1. trigonal Mg-Au-Ag compound Mg4Au2Ag3 (P-3m1), neutral magnesium antisite on the silver site (8-fold site), calculated in a cell of 36 atoms: r2SCAN average outward relaxation of the first-neighbor shell around the defect 0.085 angstrom, largest displacement of a host atom 0.104 angstrom
2. orthorhombic MgSiO3 (Imm2), neutral oxygen vacancy (site 4 of 4), calculated in a cell of 30 atoms: DD-RSH-CAM computed largest energy gap near the Fermi level 5.981 eV, computed HOMO-LUMO gap 5.981 eV; vs measured: undoped MgSiO3 (enstatite, Pbca): band gap 8.8 eV (300 K, normal-incidence specular reflectance)